Computed values

Ga2CS (I-42d) | PBEsol | ε(0): 12.9
NaPbSb (F-43m) | MACE-MPA-0 (machine-learned potential) | bulk modulus: 27 GPa
MgCdZn2Se2S2 (C2), -2.25% biaxial strain in the (001) plane | HSE06 | wavenumber of the lowest-lying optical phonon at the Brillouin zone centre (negative if imaginary): 67.51 cm^-1
Pd3FeAg2 (P4/mmm) | MS-B86bl | DOS within ~0.2 eV of EF: 0.481 states/eV per atom | spin polarization near the Fermi level: -39.08 % | max. atomic spin moment ms: 3.322 μB
WZr3C4 (Amm2) | PET-OMAD-S (machine-learned potential) | wavenumber of the lowest-lying optical phonon at the Brillouin zone centre (negative if imaginary): 95.75 cm^-1
AlClI2 (P1) | MACE-MPA-0+D3(BJ) (machine-learned potential) | max. Γ phonon freq. (computed cell): 348.6 cm^-1
zircon (ZrSiO4), +2% biaxial strain in the (110) plane, other dimensions held | r2SCAN | mean nearest-neighbour distance: 1.729 Å | minimum distance from O to its nearest neighbors: 1.642 Å | distance from O to its farthest first-shell neighbor: 1.642 Å
KTlH2F4 (I422) | PBEsol | Debye temperature (elastic): 211.5 K
CuHf2Bi3 (P-4m2) | vdW-DF-cx | DOS within ~0.2 eV of EF: 0.587 states/eV per atom | polycrystalline shear modulus in the Voigt-Reuss-Hill approximation: 36.68 GPa | isotropic Young's modulus in the Voigt–Reuss–Hill (VRH) scheme: 97.05 GPa | elastic stiffness coefficient c11: 119.7 GPa | elastic stiffness coefficient c12: 92.00 GPa | elastic stiffness coefficient c13: 61.79 GPa
Hg2Zn3S5 (R3m), +2% uniaxial strain along [11-20] | Stillinger-Weber (force field) | wavenumber of the lowest-lying optical phonon at the Brillouin zone centre (negative if imaginary): 33.79 cm^-1
Sn3As4 (P-43m) | HSE06 | calculated band-gap energy: 1.03 eV
Cu2InGaSeTe3 (P1), at 6 GPa | PBEsol | cell volume per atom: 24.5 Å^3/atom